DFT results

amorphous In-Zn oxide (In:Zn = 1:1), In atom (bonded to 6 O; 3.87 Å from the defect) at an O vacancy with one H 4.1 Å away (charge -1; as H on metal; the missing O was bonded to 2 In and 2 Zn; the metals nearest to the vacant site are Zn at 1.6 Å, In at 1.8 Å, In at 2.5 Å, In at 3.1 Å and Zn at 3.3 Å); LAK on r²SCAN geometries (remark: such values missed their lab check, which had only other elements; a learned potential made the glass; metals trap two of the electrons, and in HSE06 such forms are almost never as stable as charge +1); ¹¹⁵In quadrupolar coupling constant C_Q: 194 MHz